First-principles data

GGA-PBEsol gives the (023) surface of TiMo7N12 (Cm, monoclinic) a surface energy per unit area of 1.88 J m⁻². r²SCAN gives the (100) surface of ReO3-type AlF3 a surface energy per unit area of 1.03 J m⁻². r2SCAN+rVV10 gives the (100) surface of Cs2(SH)(SeH) (Pm, monoclinic) (a different cut) a surface energy per unit area of 0.15 J m⁻². r²SCAN predicts that the (211) surface of MgCdSn2As4 (I-4) has a surface energy per unit area of 0.69 J m⁻². r²SCAN predicts that the (111) surface of Zr3O3N2 (C2, monoclinic) has a surface energy per unit area of 1.08 J m⁻². r²SCAN gives the (11-21) surface of La23Zr (P63/mcm, hexagonal) a surface energy per unit area of 0.77 J m⁻². r²SCAN gives the (100) surface of Th3Pd3Sb4 (I-43d) (remark: may be polar) a surface energy per unit area of 1.32 J m⁻². r2SCAN+rVV10 gives the (011) surface of OsSiTe (Pmn21, orthorhombic) (remark: may be polar) a surface energy per unit area of 1.47 J m⁻².